compound	symmetry	theory	calculated band gap Eg [eV]
Pb₅S₄Te	P3m1	GW (G0W0@r²SCAN)	1.3